GdCo2B2C (space group I4/mmm), (100) surface, 3.5 Å film by r2SCAN meta-GGA (remark: doubtful: it includes the strain energy of another functional's geometry) → surface energy γ 2.3 J/m²
La5 P4 S1 (space group I4/mmm, tetragonal), (1 1 0) surface plane, 11.9 Å slab by r2SCAN meta-GGA → surface energy γ 0.7 J/m²
Ir2 S3 (space group Pbcn, orthorhombic), (0 1 0) surface plane, 6.0 Å slab by r2SCAN+SOC (remark: doubtful: it includes the strain energy of another functional's geometry) → surface energy γ 1.4 J/m²
Ba2 Li3 N4 Nb1 (space group C2/c, monoclinic), (0 0 1) surface plane, 14.3 Å slab by optB88-vdW (remark: doubtful: it includes the strain energy of another functional's geometry) → surface energy γ 1.1 J/m²